Calculated properties

A substitutional Sn impurity at the Ga site (Sn_{Ga}) in Ga₄AsN₃ (space group #215) (on 1 of 16 sublattice sites) was studied in PW91 (remark: doubtful: it includes the strain energy of another functional's geometry), where its substitution energy equals 1.01 eV.
Within DFT (PBE), a substitutional Ge impurity at the Al site (Ge_{Al}) (next to 6 Al, 2 Cu and 4 W) in W₂CuAl₅ (space group #123) (on 1 of 20 sublattice sites) (remark: doubtful: it includes the strain energy of another functional's geometry) is found to have a substitution energy of 0.76 eV.
Within PET-OMat-S (machine-learned potential), a substitutional Bi impurity at the Ca site (Bi_{Ca}) in SrCaTi₂O₆ (space group #121) (on 1 of 4 sublattice sites) is found to have a substitution energy of 4.77 eV.
Within PBE+D3(BJ), Bi substituting for S (next to 3 Ti) in TiSnS4 (space group P-3m1) (under -1.2% of biaxial strain in the (0001) plane, 1 in 16) is found to have a substitution energy of 2.11 eV.
Within MS2, a substitutional As impurity at the Te site (As_{Te}) (next to 3 Mo) in ordered W₀.₅Mo₀.₅Te₂ (space group #187) (on 1 of 16 sublattice sites) (remark: doubtful: it includes the strain energy of another functional's geometry) is found to have a substitution energy of 0.87 eV.
A substitutional I impurity at the Se site (I_{Se}) (next to 3 Pt) in TaPtSe₄ (space group #164) (on 1 of 16 sublattice sites) was studied in PET-OMat-S (machine-learned potential) (remark: doubtful: it includes the strain energy of another functional's geometry), where its substitution energy equals 0.82 eV.
A substitutional Ge impurity at the P site (Ge_{P}) in beta-BaZrP₂O₈ (on 1 of 6 sublattice sites) was studied in PET-OMat-S (machine-learned potential), where its substitution energy equals 4.38 eV.
A substitutional As impurity at the Se site (As_{Se}) in Sc₂CuS₃Se (space group #187) (on 1 of 4 sublattice sites) was studied in DFT-LDA (remark: doubtful: it includes the strain energy of another functional's geometry), where its substitution energy equals 1.85 eV.
A substitutional Sb impurity at the Ge site (Sb_{Ge}) (site 3 of 6) in Ge₆Si (space group #12) (on 1 of 36 sublattice sites) was studied in r2SCAN meta-GGA, where its substitution energy equals 1.07 eV.
Within DFT (PBEsol), a substitutional Bi impurity at the Sn site (Bi_{Sn}) (site 1 of 2) in CdZnSn₂O₆ (space group #146) (on 1 of 8 sublattice sites) is found to have a substitution energy of 2.42 eV.
A substitutional Ga impurity at the Al site (Ga_{Al}) in fluorite-type platinum dialuminide (on 1 of 16 sublattice sites) was studied in DFT (PBE), where its substitution energy equals 0.45 eV.
Within DFT (PBE), Cd substituting for Ga in Cu2GaAlO4 (space group P-3m1) (1 in 4) (remark: doubtful: it includes the strain energy of another functional's geometry) is found to have a substitution energy of 3.62 eV.